{"formula": "exit-channel complex of the gas-phase MoI₄ + Zn(C₂H₅)₂ → Mo(C₂H₅)I₃ + Zn(C₂H₅)I ligand exchange", "case": "triplet state", "xc": "ωB97X-D3(BJ)", "d(Zn–I) for the bond formed by the reaction [Å]": 2.62, "Mayer bond order of the new Zn–I bond made by the reaction": 0.54}